Compound	Functional	Remark	Result
gas-phase reaction GaCl2(NiPr2) → GaHCl2 + iPrN=CMe2	r²SCAN-D4//PBE0-D3(BJ)	not checked against measurements	enthalpy change of the reaction at 298 K 102.4 kJ/mol
the gas-phase reaction Al(C2H5)F2 → AlF2 + C2H5	r²SCAN+rVV10//PBE0-D3(BJ)	not checked against measurements	molar reaction enthalpy at 298 K 300.2 kJ/mol